Relaxed structures from a DFT study of an extra Ar atom in amorphous Ti35Al15N50

They can include metastable forms, forms that only their symmetry keeps from distorting, and reference structures, such as a clean host or a free molecule. Many lattices were held, and may come from another functional. Learned potentials proposed many of the starting structures, and made any amorphous part.

A cell of the glass with one added Ar atom (18 Al, 1 Ar, 60 N and 42 Ti atoms), relaxed in r2SCAN:
121
Lattice="10.8072 0.0812 0.0306 0.0777 10.971 -0.2084 0.0383 -0.2111 11.323" pbc="T T T"
N 9.212 7.599 -0.102
Ti 9.834 4.023 -0.023
N 1.029 4.144 -0.015
Ti 5.796 5.074 0.044
N 5.186 0.556 0.055
N 7.938 4.787 0.286
N 0.715 1.001 0.415
N 3.139 10.154 0.7
Ti 9.382 1.369 0.76
N 5.217 7.144 0.801
N 7.371 1.964 0.905
Ti 5.503 2.382 0.956
Al 2.35 4.73 1.141
Ti 9.303 9.419 1.144
N 0.456 9.151 1.445
Al 1.527 10.717 1.362
Ti 4.671 10.806 1.446
Ti 9.077 6.515 1.72
N 9.751 2.968 1.873
N 5.618 4.252 1.909
Ti 7.753 3.744 2.003
Ti 6.302 8.331 2.024
Ti 1.242 7.472 2.248
N 9.119 0.176 2.348
N 2.83 6.161 2.282
N 4.339 1.625 2.442
N 8.291 8.218 2.437
Ti 4.824 5.966 2.536
N 1.903 3.684 2.679
Ar 3.531 8.713 2.831
N 10.794 6.312 2.896
Ti 10.534 4.267 2.993
N 6 10.094 2.966
Al 2.548 2.026 3.102
N 1.523 0.48 3.348
N 8.48 5.287 3.329
Ti 8.004 10.131 3.396
Ti 4.932 3.32 3.536
Ti 9.365 1.745 3.626
N 5.821 7.268 3.753
Al 2.555 5.023 3.86
Ti 0.401 10.13 4.01
Ti 7.796 7.139 4.117
N 1.224 8.22 4.109
Ti 5.117 0.663 4.294
N 4.346 5.001 4.328
N 10.287 3.233 4.599
N 3.533 2.199 4.724
Al 7.007 2.325 4.781
Al 0.333 6.757 4.827
Ti 5.689 9.01 4.825
N 9.559 0.151 4.986
N 7.724 9.03 5.016
N 4.034 10.187 5.024
Ti 8.42 4.493 5.143
Ti 2.538 0.571 5.323
N 1.589 5.35 5.432
Al 5.401 6.09 5.368
Ti 2.538 8.872 5.455
N 7.227 6.033 5.858
N 1.143 10.26 5.918
Al 0.377 3.964 5.974
Ti 8.028 10.885 5.978
N 6.036 1.129 6.098
N 9.988 7.546 6.151
Ti 4.38 2.527 6.468
Ti 10.596 1.063 6.702
N 9.648 4.799 6.73
Ti 7.919 7.981 6.724
Ti 4.816 10.799 6.804
N 4.62 6.176 7.031
N 5.843 8.874 6.951
Al 2.873 5.379 7.058
N 3.087 1.06 7.161
Ti 10.453 9.239 7.201
N 8.808 1.612 7.276
N 0.607 2.698 7.309
N 2.752 8.41 7.272
Ti 6.954 2.076 7.683
N 8.518 9.727 7.704
N 3.495 3.749 7.761
Al 4.473 7.845 7.78
Ti 2.175 10.375 7.82
Ti 6.758 5.485 7.869
Ti 10.191 6.292 7.851
Al 2.223 2.397 8.1
Ti 9.525 3.414 8.314
N 1.551 5.823 8.319
N 0.168 0.093 8.422
N 8.28 6.845 8.359
N 7.551 3.807 8.514
Ti 6.618 9.934 8.462
N 4.329 10.433 8.745
N 10.693 8.12 8.82
Ti 1.909 7.697 8.863
Ti 8.969 0.523 9.018
N 6.961 0.912 9.397
Ti 8.803 8.595 9.453
N 10.069 5.011 9.553
Ti 4.914 1.179 9.694
Al 3.877 3.714 9.655
N 6.323 5.973 9.711
N 4.034 7.813 9.725
N 2.873 2.101 9.831
N 1.751 9.505 9.769
Al 1.067 5.281 10.031
Al 0.461 10.761 10.03
N 9.534 2.268 10.141
Ti 8.4 5.907 10.161
N 6.891 9.014 10.181
Ti 7.498 2.719 10.345
Al 3.543 9.623 10.253
N 5.476 3.085 10.429
Al 5.785 7.582 10.405
N 9.495 10.262 10.627
Ti 0.31 8.162 10.824
Al 1.568 2.212 11.042
N 3.642 4.862 11.059
N 1.622 6.801 11.066
Ti 7.147 -0.048 11.161
Al 3.506 6.677 11.195

A cell of the glass after its guest was taken out (18 Al, 60 N and 42 Ti atoms), relaxed in r2SCAN:
120
Lattice="10.8072 0.0812 0.0306 0.0777 10.971 -0.2084 0.0383 -0.2111 11.323" pbc="T T T"
N 9.198 7.629 -0.119
Ti 9.837 4.044 -0.007
N 1.034 4.162 -0.034
Al 3.454 6.953 -0.013
N 5.071 0.518 0.062
Ti 5.77 5.072 0.093
N 7.937 4.816 0.295
N 0.785 0.991 0.434
Ti 9.36 1.381 0.759
N 5.269 7.155 0.812
N 7.346 1.947 0.918
N 3.174 9.806 0.91
Ti 5.464 2.371 0.992
Al 2.341 4.796 1.119
Ti 9.278 9.482 1.13
N 0.426 9.175 1.395
Al 1.58 10.677 1.389
Ti 4.645 10.74 1.508
Ti 9.086 6.532 1.704
N 9.753 2.993 1.861
N 5.607 4.264 1.948
Ti 7.731 3.736 1.976
Ti 6.317 8.384 1.959
N 2.869 6.3 2.21
Ti 1.308 7.582 2.233
N 9.122 0.206 2.371
N 8.311 8.275 2.432
N 4.313 1.632 2.459
Ti 4.833 6.033 2.571
N 1.913 3.779 2.67
Ti 10.502 4.349 2.948
N 10.831 6.407 2.886
N 5.932 10.072 2.983
Al 2.551 2.108 3.106
N 8.471 5.324 3.33
N 1.515 0.548 3.355
Ti 7.948 10.173 3.372
Ti 9.395 1.767 3.627
Ti 4.995 3.352 3.631
N 5.878 7.298 3.667
Al 2.54 5.126 3.834
Ti 7.843 7.213 4.046
N 1.372 8.291 4.047
Ti 0.451 10.21 4.062
Ti 5.082 0.663 4.279
N 4.311 5.113 4.285
N 10.232 3.365 4.581
Al 7.02 2.216 4.734
N 3.545 2.269 4.736
Al 0.383 6.848 4.778
Ti 5.679 8.935 4.805
N 4.003 10.148 4.939
N 9.636 0.23 5.023
N 7.694 9.098 4.995
Ti 8.393 4.384 5.091
Ti 2.567 0.629 5.331
N 1.587 5.421 5.426
Al 5.62 5.629 5.471
Ti 2.568 8.901 5.462
N 6.387 3.806 5.777
Al 0.346 4.046 5.971
N 1.192 10.269 5.954
N 6.046 1.068 6.106
N 10.002 7.6 6.093
Ti 8.012 -0.017 6.172
Ti 4.517 2.572 6.424
Ti 10.652 1.096 6.743
N 9.541 4.81 6.719
Ti 7.886 8.108 6.731
Ti 4.783 10.773 6.768
N 5.833 8.903 6.934
Al 2.931 5.402 7.047
N 4.777 6.145 7.062
N 3.107 1.063 7.167
Ti 10.465 9.267 7.208
N 8.828 1.656 7.286
N 0.63 2.758 7.281
N 2.811 8.373 7.267
Ti 6.963 2.145 7.649
N 3.567 3.765 7.738
N 8.519 9.781 7.695
Ti 10.12 6.341 7.789
Al 4.521 7.824 7.785
Ti 2.219 10.381 7.858
Ti 6.726 5.494 7.981
Al 2.266 2.439 8.05
Ti 9.516 3.431 8.339
N 1.606 5.824 8.311
N 8.236 6.871 8.303
N 0.183 0.106 8.448
Ti 6.591 9.982 8.45
N 7.548 3.813 8.578
N 4.309 10.427 8.75
N 10.704 8.124 8.813
Ti 1.94 7.697 8.852
Ti 8.953 0.539 9.033
N 6.925 0.936 9.382
Ti 8.795 8.62 9.438
N 10.067 5.039 9.529
Ti 4.87 1.184 9.698
Al 3.875 3.752 9.661
N 2.865 2.143 9.802
N 6.333 5.968 9.758
N 4.039 7.807 9.751
N 1.783 9.509 9.824
Al 1.062 5.292 9.999
N 6.875 9.024 10.125
Al 0.475 10.761 10.053
N 9.522 2.292 10.16
Ti 8.418 5.927 10.165
Al 3.578 9.606 10.339
Ti 7.468 2.704 10.355
Al 5.782 7.591 10.41
N 5.447 3.081 10.47
N 9.48 10.297 10.623
Ti 0.311 8.157 10.818
Al 1.568 2.227 11.028
N 3.659 4.916 11.065
N 1.594 6.798 11.06
Ti 7.08 -0.045 11.169

A cell of the glass with one added Ar atom (18 Al, 1 Ar, 60 N and 42 Ti atoms), relaxed in r2SCAN:
121
Lattice="10.8072 0.0812 0.0306 0.0777 10.971 -0.2084 0.0383 -0.2111 11.323" pbc="T T T"
N 8.81 7.433 -0.099
N 1.622 7.546 0.024
Ti 9.792 4.034 0.126
Ti 5.93 4.967 0.117
Al 3.378 6.926 0.114
Ar 2.779 2.282 0.199
N 0.508 0.664 0.289
N 7.905 4.638 0.274
N 5.289 6.942 0.713
Ti 9.364 1.22 0.82
N 7.264 1.835 0.84
Ti 5.387 2.289 0.875
N 0.239 5.246 0.898
N 3.176 9.867 1.046
Al 2.075 4.857 1.171
Ti 9.421 9.267 1.152
Al 1.532 10.687 1.43
Ti 4.697 10.718 1.529
Ti 9.144 6.513 1.737
N 9.708 2.896 1.878
N 5.56 4.144 1.866
Ti 6.24 8.296 1.924
Ti 7.675 3.621 1.978
N 0.349 9.352 2.05
N 2.905 6.24 2.184
Ti 1.107 7.572 2.166
N 9.012 0.164 2.357
N 8.218 8.247 2.382
N 4.364 1.561 2.51
Ti 4.822 5.937 2.505
N 1.898 3.748 2.714
Ti 10.504 4.413 2.879
N 5.93 10.046 3.012
Al 2.578 2.097 3.234
N 8.4 5.237 3.239
N 10.643 6.514 3.231
Ti 7.904 10.072 3.296
N 1.509 0.607 3.401
Ti 4.985 3.291 3.538
Ti 9.496 1.692 3.646
N 5.755 7.307 3.681
Al 2.592 5.111 3.829
Ti 7.77 7.133 4.023
Ti 0.617 10.134 3.989
N 1.556 8.26 4.187
Ti 5.102 0.666 4.333
N 4.395 4.984 4.317
N 10.138 3.432 4.486
Al 7.113 2.245 4.716
N 3.688 2.241 4.81
Ti 5.684 9.006 4.816
Al 0.469 6.88 4.897
N 9.812 0.219 5.042
Ti 8.453 4.436 5.001
N 7.837 9.036 4.957
N 4.038 10.219 5.03
Al 5.315 6.238 5.294
N 1.594 5.383 5.378
Ti 2.672 8.878 5.588
Ti 2.647 0.795 5.699
Al 0.469 3.906 5.763
N 7.171 6.053 5.806
Ti 8.232 10.886 5.932
N 1.308 10.349 6.028
N 6.201 1.159 6.093
N 10.219 7.577 6.35
N 1.21 2.338 6.381
N 4.058 7 6.431
Ti 4.668 2.708 6.508
Ti 10.783 0.957 6.729
Ti 8.092 7.983 6.698
N 5.965 8.901 6.847
Ti 4.986 10.857 6.752
N 9.894 4.671 6.871
Al 2.769 5.696 6.878
N 9.044 1.613 7.382
Ti 10.743 9.187 7.425
N 2.334 8.626 7.535
N 3.529 1.311 7.621
Ti 7.172 2.165 7.63
N 3.607 4.109 7.658
Ti 7.017 5.357 7.686
N 8.668 9.661 7.712
Al 2.307 2.708 7.821
Al 4.314 8.252 7.845
Ti 10.348 6.273 7.891
Ti 2.405 10.506 8.094
N 1.581 6.042 8.299
N 8.312 6.784 8.337
Ti 9.717 3.44 8.405
Ti 6.701 9.843 8.382
N 4.519 10.174 8.632
N 0.278 0.099 8.697
N 7.79 3.821 8.684
Ti 8.951 0.407 9.024
N 1.204 2.948 9.244
N 6.98 0.85 9.324
Ti 1.94 7.842 9.305
N 10.743 8.226 9.279
Al 4.426 4.414 9.352
N 5.942 5.68 9.4
Ti 5.009 1.166 9.451
Al 1.515 4.721 9.608
Ti 8.748 8.407 9.607
N 10.268 5.077 9.688
N 3.997 7.79 9.804
Ti 8.281 5.547 9.933
N 2.13 9.803 9.866
Al 0.491 1.491 10.032
N 6.762 8.855 10.07
Al 0.313 9.969 10.16
N 9.516 2.168 10.257
Ti 7.491 2.618 10.346
Al 5.729 7.337 10.255
N 5.363 3.065 10.377
Al 3.851 9.678 10.456
N 9.201 10.175 10.687
N 3.061 4.908 10.772
Ti 10.76 6.702 10.909
Ti 7.071 10.735 10.905
N 5.011 0.221 11.254

A cell of the glass after its guest was taken out (18 Al, 60 N and 42 Ti atoms), relaxed in r2SCAN:
120
Lattice="10.8072 0.0812 0.0306 0.0777 10.971 -0.2084 0.0383 -0.2111 11.323" pbc="T T T"
N 8.809 7.434 -0.099
N 1.625 7.527 0.014
Ti 9.788 4.035 0.128
Ti 5.916 4.97 0.111
Al 3.382 6.92 0.126
N 0.576 0.707 0.321
N 7.895 4.636 0.271
N 5.293 6.944 0.712
Ti 9.381 1.224 0.819
N 7.238 1.841 0.844
Ti 5.345 2.304 0.858
N 0.252 5.234 0.887
Al 2.094 4.812 1.147
N 3.187 9.825 1.051
Ti 9.429 9.269 1.153
Al 1.565 10.691 1.439
Ti 4.675 10.733 1.518
Ti 9.141 6.517 1.738
N 9.688 2.903 1.881
N 5.557 4.146 1.863
Ti 6.237 8.305 1.922
Ti 7.664 3.625 1.978
N 0.363 9.351 2.031
Ti 1.111 7.561 2.149
N 2.904 6.221 2.17
N 9.017 0.168 2.357
N 8.217 8.252 2.381
N 4.309 1.585 2.46
Ti 4.822 5.94 2.501
N 1.894 3.728 2.686
Ti 10.51 4.413 2.87
N 5.926 10.061 2.996
Al 2.567 2.085 3.191
N 8.39 5.242 3.238
N 10.647 6.506 3.222
Ti 7.902 10.078 3.291
N 1.517 0.594 3.419
Ti 4.968 3.295 3.532
Ti 9.49 1.697 3.65
N 5.748 7.316 3.679
Al 2.587 5.1 3.812
Ti 7.764 7.138 4.024
Ti 0.61 10.131 3.992
N 1.554 8.258 4.185
Ti 5.089 0.67 4.321
N 4.389 4.985 4.314
N 10.143 3.433 4.482
Al 7.103 2.249 4.709
N 3.674 2.24 4.791
Ti 5.684 9.017 4.811
Al 0.469 6.876 4.891
N 9.811 0.224 5.048
Ti 8.453 4.439 5
N 7.833 9.045 4.957
N 4.029 10.223 5.022
Al 5.307 6.245 5.29
N 1.591 5.373 5.368
Ti 2.667 8.878 5.587
Ti 2.636 0.799 5.684
Al 0.46 3.904 5.772
N 7.163 6.059 5.807
Ti 8.237 10.885 5.936
N 1.306 10.35 6.03
N 6.196 1.155 6.079
N 1.198 2.348 6.42
N 4.051 7.001 6.428
N 10.225 7.576 6.352
Ti 4.665 2.709 6.487
Ti 8.089 7.986 6.701
Ti 4.986 10.855 6.743
Ti 10.784 0.956 6.75
N 5.964 8.904 6.848
N 9.879 4.671 6.87
Al 2.769 5.688 6.871
N 9.038 1.605 7.391
Ti 10.746 9.177 7.434
N 2.322 8.623 7.534
N 3.533 1.304 7.596
Ti 7.164 2.15 7.634
N 3.626 4.107 7.641
Ti 7.022 5.361 7.686
N 8.671 9.669 7.72
Al 2.328 2.705 7.84
Al 4.31 8.252 7.842
Ti 10.351 6.261 7.893
Ti 2.409 10.502 8.094
N 1.588 6.022 8.303
N 8.312 6.787 8.341
Ti 9.694 3.433 8.419
Ti 6.704 9.849 8.386
N 4.513 10.175 8.628
N 0.294 0.117 8.717
N 7.779 3.814 8.685
Ti 8.965 0.421 9.053
N 6.968 0.851 9.333
N 1.323 2.936 9.324
Al 4.42 4.404 9.349
Ti 1.94 7.835 9.308
N 10.744 8.221 9.281
Ti 4.979 1.171 9.45
N 5.942 5.678 9.399
Al 1.533 4.719 9.635
Ti 8.755 8.411 9.606
N 10.271 5.06 9.684
N 3.999 7.785 9.801
Ti 8.28 5.548 9.937
N 2.131 9.789 9.869
Al 0.568 1.512 10.086
N 6.76 8.87 10.082
Al 0.332 9.992 10.175
N 9.545 2.171 10.262
Al 5.733 7.34 10.254
Ti 7.486 2.609 10.353
N 5.326 3.059 10.382
Al 3.85 9.674 10.454
N 9.233 10.186 10.701
N 3.089 4.888 10.786
Ti 10.757 6.694 10.901
Ti 7.052 10.76 10.909
N 4.961 0.249 11.244

A cell of the glass after its guest was taken out (18 Al, 60 N and 42 Ti atoms), relaxed in r2SCAN:
120
Lattice="10.8072 0.0812 0.0306 0.0777 10.971 -0.2084 0.0383 -0.2111 11.323" pbc="T T T"
N 8.804 7.537 -0.095
Ti 5.708 5.026 0.015
N 1.636 7.302 0.036
Ti 9.816 4.078 0.072
Al 3.47 6.946 0.088
N 7.818 4.69 0.237
N 0.728 0.92 0.444
Ti 9.381 1.375 0.727
N 5.326 7.082 0.784
N 7.257 1.94 0.881
Ti 5.375 2.326 0.894
Al 2.303 4.751 1.053
Ti 9.442 9.358 1.116
N 3.179 9.81 1.068
Al 1.594 10.716 1.483
Ti 4.665 10.742 1.547
N 9.708 2.982 1.844
Ti 9.147 6.58 1.764
N 5.534 4.209 1.854
Ti 7.657 3.717 1.961
Ti 1.174 7.578 2.048
Ti 6.266 8.363 1.99
N 0.37 9.377 1.956
N 8.944 0.205 2.244
N 2.903 6.224 2.206
N 4.276 1.61 2.445
N 8.241 8.311 2.407
Ti 4.807 5.99 2.518
N 1.864 3.776 2.672
Ti 10.532 4.373 2.904
N 10.769 6.422 3.048
N 5.976 10.12 3.014
Al 2.524 2.119 3.152
N 8.39 5.322 3.277
Ti 8.023 10.137 3.356
N 1.504 0.599 3.453
Ti 4.934 3.336 3.515
Ti 9.43 1.735 3.563
N 5.72 7.36 3.72
Al 2.561 5.124 3.821
Ti 0.524 10.085 3.95
Ti 7.726 7.175 4.076
N 1.505 8.246 4.158
Ti 5.068 0.703 4.31
N 4.373 5.012 4.324
N 10.116 3.407 4.48
N 3.597 2.25 4.749
Al 7.056 2.301 4.717
Al 0.446 6.834 4.821
Ti 5.697 9.068 4.792
N 9.648 0.13 4.928
Ti 8.424 4.493 5.043
N 7.784 9.037 5.001
N 3.981 10.237 4.995
Al 5.27 6.262 5.345
N 1.554 5.345 5.394
Ti 2.507 0.744 5.493
Ti 2.624 8.857 5.559
Al 0.404 3.881 5.816
N 7.12 6.072 5.855
N 1.243 10.311 5.926
N 6.117 1.149 6.039
Ti 8.149 10.844 5.977
N 10.179 7.559 6.281
N 1.077 2.284 6.46
Ti 4.452 2.678 6.496
N 4.023 6.911 6.55
Ti 10.686 0.901 6.689
Ti 8.021 7.998 6.716
Ti 4.923 10.845 6.728
N 9.754 4.681 6.808
N 5.912 8.933 6.892
Al 2.731 5.597 6.963
N 3.361 1.191 7.283
N 8.936 1.61 7.324
Ti 10.768 9.127 7.425
N 2.253 8.627 7.52
Ti 7.003 2.009 7.666
N 3.528 3.97 7.697
N 8.649 9.701 7.72
Ti 6.989 5.431 7.81
Ti 10.269 6.276 7.846
Al 4.297 8.241 7.869
Al 2.16 2.532 7.998
Ti 2.358 10.524 8.071
Ti 9.512 3.362 8.338
N 8.323 6.845 8.349
N 1.521 5.962 8.371
Ti 6.69 9.928 8.425
N 0.261 0.059 8.54
N 7.617 3.757 8.576
N 4.445 10.232 8.65
Ti 9.014 0.495 9.066
N 10.712 8.068 9.182
Ti 1.908 7.808 9.27
N 6.972 0.867 9.408
Al 1.061 4.474 9.412
Ti 8.82 8.544 9.546
Ti 4.829 1.143 9.574
Al 3.888 3.756 9.599
N 6.22 5.893 9.563
N 10.057 5.119 9.66
N 2.942 2.042 9.768
N 4.017 7.832 9.823
N 2.05 9.745 9.879
Ti 8.208 5.791 10.129
N 6.823 8.999 10.116
N 9.507 2.261 10.196
Al 0.447 10.491 10.163
Ti 7.468 2.659 10.344
Al 5.778 7.505 10.338
N 5.443 3.033 10.386
Al 3.771 9.685 10.48
N 9.408 10.269 10.659
Ti 10.728 6.783 10.779
Al 1.502 2.107 10.874
N 3.628 4.907 11.018
Ti 7.04 -0.103 11.171
N 1.074 3.857 11.215
N 5.007 0.211 11.309

A cell of the glass after its guest was taken out (18 Al, 60 N and 42 Ti atoms), relaxed in r2SCAN:
120
Lattice="10.8072 0.0812 0.0306 0.0777 10.971 -0.2084 0.0383 -0.2111 11.323" pbc="T T T"
N 8.665 7.585 -0.056
N 1.094 4.035 -0.033
Ti 9.882 4.109 0.042
Ti 5.766 5.002 -0.014
Al 3.489 7.002 0.09
N 7.834 4.687 0.261
N 0.773 0.895 0.446
N 5.33 7.045 0.728
Ti 9.401 1.378 0.775
N 7.302 1.893 0.892
Ti 5.402 2.292 0.904
N 3.211 9.683 1.004
Ti 9.43 9.36 1.122
Al 2.369 4.655 1.166
Al 1.634 10.635 1.446
Ti 4.677 10.668 1.513
N 5.502 4.191 1.825
Ti 9.117 6.549 1.773
N 9.736 2.982 1.88
Ti 6.329 8.33 1.913
N 0.402 9.306 1.887
Ti 7.668 3.663 1.962
Ti 1.154 7.504 2.045
N 2.899 6.202 2.173
N 9.036 0.201 2.299
N 4.28 1.561 2.406
Ti 4.82 5.97 2.502
N 8.311 8.298 2.46
N 1.891 3.736 2.736
Ti 10.463 4.362 2.998
N 5.998 10.073 2.976
Al 2.523 2.06 3.117
N 10.768 6.397 3.054
N 8.434 5.296 3.288
Ti 8.005 10.123 3.341
N 1.534 0.524 3.411
Ti 4.909 3.311 3.484
Ti 9.408 1.718 3.623
N 5.743 7.329 3.67
Al 2.533 5.098 3.87
Ti 0.492 10.062 3.938
Ti 7.738 7.152 4.065
N 1.463 8.222 4.136
Ti 5.095 0.662 4.26
N 4.349 4.99 4.321
N 10.149 3.349 4.614
N 3.568 2.195 4.697
Al 7.021 2.292 4.721
Al 0.399 6.842 4.834
Ti 5.694 9.016 4.768
N 4.005 10.125 4.915
N 9.654 0.148 4.96
Ti 8.377 4.46 5.038
N 7.764 9.047 4.988
Ti 2.593 0.544 5.338
Al 5.25 6.245 5.33
N 1.489 5.345 5.434
Ti 2.633 8.768 5.532
N 7.098 6.091 5.832
N 1.206 10.36 5.897
Ti 8.163 10.84 5.949
N 6.117 1.107 6.016
Al 0.225 4.032 6
N 10.145 7.583 6.27
Ti 4.458 2.623 6.389
N 3.946 6.971 6.438
Ti 8.04 8.012 6.697
Ti 4.885 10.843 6.698
Ti 10.673 1.032 6.812
N 9.447 4.838 6.84
Al 2.725 5.6 6.947
N 5.873 8.944 6.867
N 3.183 1.186 7.115
N 8.882 1.536 7.309
N 0.604 2.756 7.293
Ti 10.736 9.143 7.375
N 2.198 8.627 7.467
N 3.575 3.966 7.612
Ti 7.015 2.009 7.668
Ti 7.38 5.37 7.665
N 8.63 9.721 7.702
Al 4.276 8.233 7.82
Al 2.288 2.564 7.961
Ti 10.273 6.314 8.004
Ti 2.325 10.537 7.977
N 1.608 5.927 8.404
N 8.328 6.925 8.383
Ti 6.67 9.947 8.377
N 0.239 0.06 8.536
Ti 9.592 3.463 8.459
N 7.634 3.655 8.603
N 4.395 10.307 8.608
Ti 9.009 0.518 9.088
Ti 1.86 7.871 9.219
N 10.686 8.112 9.151
N 6.969 0.865 9.405
Al 4.002 3.773 9.493
N 6.289 5.827 9.518
Ti 8.756 8.577 9.515
Ti 4.887 1.154 9.603
N 2.884 2.165 9.682
N 10.116 5.157 9.723
N 4.026 7.838 9.761
N 2.048 9.749 9.845
Al 1.701 5.161 10.091
N 6.774 9.003 10.058
N 9.563 2.268 10.208
Ti 8.181 5.818 10.165
Al 5.789 7.45 10.248
Al 0.442 10.493 10.155
Ti 7.503 2.641 10.358
N 5.453 3.027 10.388
Al 3.787 9.68 10.408
N 9.382 10.293 10.668
Ti 10.589 6.916 10.802
Al 1.539 2.097 10.903
N 3.503 4.945 10.868
Ti 7.046 -0.145 11.159
N 1.648 6.882 11.186
N 4.997 0.196 11.294

A cell of the glass after its guest was taken out (18 Al, 60 N and 42 Ti atoms), relaxed in r2SCAN:
120
Lattice="10.8072 0.0812 0.0306 0.0777 10.971 -0.2084 0.0383 -0.2111 11.323" pbc="T T T"
Al 3.443 6.877 -0.102
N 5.069 0.483 0.022
Ti 6.038 5.068 0
Ti 10.038 4.098 0.101
N 8.056 4.787 0.307
N 0.811 0.937 0.504
N 5.23 6.97 0.709
Ti 9.434 1.347 0.766
N 7.345 1.94 0.886
Ti 5.461 2.345 0.916
N 3.233 9.759 0.904
N 0.215 5.402 1.075
Al 1.992 4.705 1.193
Ti 9.292 9.406 1.161
Al 1.622 10.568 1.401
Ti 4.675 10.711 1.491
N 0.397 9.122 1.582
Ti 9.156 6.443 1.66
N 5.611 4.209 1.848
N 9.737 2.943 1.918
Ti 7.747 3.704 1.963
Ti 6.211 8.258 1.964
Ti 1.074 7.268 2.142
N 8.957 0.197 2.279
N 2.809 6.129 2.262
N 8.171 8.196 2.335
N 4.303 1.582 2.405
Ti 4.735 5.903 2.484
N 1.816 3.653 2.763
Ti 10.496 4.377 2.979
N 5.928 10.013 2.97
Al 2.517 1.995 3.095
N 8.36 5.219 3.229
N 10.476 6.494 3.277
Ti 7.937 10.086 3.336
N 1.548 0.413 3.371
Ti 4.944 3.252 3.482
Ti 9.385 1.705 3.659
N 5.746 7.232 3.678
Al 2.53 4.99 3.893
Ti 7.818 7.111 4.01
Ti 0.496 10 3.965
N 1.455 8.159 4.07
Ti 5.094 0.61 4.29
N 4.339 4.893 4.28
N 10.158 3.289 4.621
N 3.55 2.14 4.7
Al 7.007 2.245 4.761
Ti 5.687 8.932 4.789
N 9.635 0.101 4.929
Al 0.387 6.838 4.888
Ti 8.378 4.419 5.013
N 7.765 8.99 4.96
N 4.021 10.084 4.954
Ti 2.563 0.496 5.315
Al 5.342 6.07 5.285
N 1.482 5.307 5.434
Ti 2.642 8.757 5.487
N 7.177 6.039 5.809
N 1.172 10.224 5.916
Ti 8.111 10.857 5.934
Al 0.223 4 5.994
N 6.054 1.061 6.08
N 10.111 7.602 6.253
Ti 4.384 2.527 6.438
N 4.116 6.615 6.495
Ti 10.625 1.067 6.687
Ti 7.932 8.018 6.706
N 9.457 4.812 6.841
Ti 4.824 10.764 6.767
Al 2.746 5.451 6.948
N 5.887 8.863 6.924
N 3.115 1.103 7.141
Ti 10.518 9.312 7.209
N 8.848 1.541 7.265
N 0.594 2.744 7.295
N 2.743 8.667 7.404
Ti 7.002 2.019 7.684
N 3.502 3.854 7.704
Ti 7.528 5.341 7.652
Al 4.434 7.91 7.736
N 8.547 9.733 7.686
Ti 10.345 6.405 7.857
Ti 2.238 10.503 7.905
Al 2.231 2.471 8.046
N 1.547 5.978 8.295
N 0.213 0.12 8.438
Ti 9.646 3.359 8.44
N 8.435 6.913 8.368
Ti 6.629 9.942 8.449
N 7.686 3.65 8.61
N 4.418 10.427 8.726
Ti 1.932 7.814 8.949
N 10.751 8.217 8.861
Ti 9.005 0.484 9.035
N 6.962 0.891 9.404
Ti 8.818 8.597 9.444
Al 3.827 3.738 9.632
N 10.262 4.949 9.615
N 6.514 5.879 9.644
Ti 4.881 1.193 9.667
N 4.099 7.773 9.687
N 2.838 2.082 9.775
N 1.9 9.653 9.822
Al 1.257 5.382 10.094
N 9.593 2.219 10.189
Ti 8.528 5.885 10.166
N 6.882 8.995 10.158
Al 0.453 -0.152 10.267
Ti 7.567 2.637 10.348
Al 5.851 7.461 10.292
Al 3.703 9.619 10.342
N 5.439 3.158 10.439
N 9.574 10.244 10.643
N 3.012 4.847 10.857
Ti 0.253 8.263 10.861
N 1.667 7.046 11.017
Al 1.549 2.235 11.076
Ti 7.084 -0.078 11.167
N 9.224 7.424 11.186
